| Formula | Symmetry | Case | Method | Remark | Average first-shell bond length around the Si site [Å] |
|---|---|---|---|---|---|
| PtNi3Si4 | No. 6 | - | DFT-PBEsol | - | 2.421 |
| ordered SnSiTe2.25S0.75 | No. 1 | in the Sn4Ge4Te9S3 lattice | rVV10 | doubtful: the result may have an error that comes from the set-up or the analysis | 2.394 |